DFT results

r2SCAN+rVV10 predicts that Ba2ZnBi2 (Ibam) has an energy separation between the two highest valence bands of 0.00 eV. r2SCAN predicts that YbPtGe (Pnma) has a B_0 of 114 GPa. r2SCAN gives Nb2Cr4Ge3C3 (C2/c) a ⟨V_Bader⟩(Nb) of 12.5 Å³, a ⟨V_Bader⟩(Cr) of 9.4 Å³, a ⟨V_Bader⟩(Ge) of 18.0 Å³ and a ⟨V_Bader⟩(C) of 10.7 Å³. r2SCAN gives Ti2PdPtIn2 (P-6m2) a size of the spin moment per titanium atom with spin-orbit interaction included of 0.60 μ_B. r2SCAN+rVV10 gives C2H4Li2N2O6S (P21/c) an avg. Bader charge (Li) of 0.92 e, an avg. Bader charge (C) of 1.52 e, an avg. Bader charge (O) of -1.33 e, an avg. Bader charge (N) of -1.50 e, an avg. Bader charge (H) of 0.62 e and an avg. Bader charge (S) of 3.63 e. r2SCAN+rVV10 predicts that C8H10O8P2U (P21/c) has a ΔE_f of -1.06 eV per atom. r2SCAN gives Sc2MnZnC (P4/mmm) a reflectivity (450 nm) of 46 %, a reflectivity (550 nm) of 46 %, a reflectivity (633 nm) of 42 % and a reflectivity (650 nm) of 45 %. r2SCAN+rVV10 shifted to the HSE06 gap gives FeCH3PO3·H2O (P2_1) an absorption threshold for vertical transitions at α = 1 μm⁻¹ of 4.13 eV, a calculated offset of the absorption onset above the band gap of 0.02 eV, an absorption threshold for vertical transitions at α = 10 μm⁻¹ of 8.18 eV, a 589 nm absorption coefficient due to k-conserving transitions of 0.00 per μm and a photovoltaic efficiency limit of a 0.5 μm film from direct optical transitions of 0.0 %. r2SCAN+rVV10 shifted to the HSE06 gap predicts that CaHgBr2 (R-3m) has an ordinary refractive index at 589 nm of 2.02 and a n (E ∥ c, λ = 589 nm) of 1.97. r2SCAN predicts that La2Ru3Si (R-3m) has a ΔE_f of -0.44 eV per atom. r2SCAN+rVV10 predicts that K2NpPuS4 (P2/m) has a valence band edge splitting ΔE_v between spin channels of 2.30 eV and a fully spin-polarised energy range at the bottom of the conduction band of 0.86 eV. r2SCAN predicts that MoRuP (P-62m) has a bare conduction-electron plasma energy E_p of 2.26 eV, a minimum unscreened plasma energy over polarizations of 1.94 eV, a solar absorptance at zero transmittance of 41 %, a luminous transmittance T_lum for a 10 nm thin film of 15 %, a width of the photon-energy range with hyperbolic dispersion of 0.00 eV and an average interband ε₂ between 800 and 2500 nm of 39. r2SCAN gives V4GaC2S (P-6m2) a ρ × λ (worst axis) of 40.5 ×10⁻¹⁶ Ω m². r2SCAN gives LaN (lanthanum mononitride) (Pmmn) an energy separation between the two highest valence bands of 0.00 eV. r2SCAN+rVV10 gives Y4SbTe3 (Pm-3m) a single-crystal elastic constant C11 of 173 GPa, a single-crystal elastic constant C12 of 16.5 GPa and a single-crystal elastic constant C44 of 17.2 GPa. r2SCAN gives Ti4GaAsN2 (P-6m2) an avg. Bader charge (Ti) of 1.51 e, an avg. Bader charge (Ga) of -1.01 e, an avg. Bader charge (As) of -1.22 e and an avg. Bader charge (N) of -1.91 e.